{"compound": "hexagonal pentatitanium trisilicide", "space_group": "P6_3/mcm", "system": "bound F–vacancy pair, with the vacancy on the Ti site,, lowest in energy of the symmetry-distinct Ti sites, F–Ti coordination number 5", "method": "r2SCAN", "remark": "not checked against measurements; includes the vacancy's move to another kind of site; a site further from the vacancy may bind it more", "vacancy trapping energy of interstitial fluorine neglecting zero-point energy (positive when trapping is favorable) [eV]": -0.09, "E_bind(F_i–vacancy) incl. ZPE (attraction positive) [eV]": -0.10}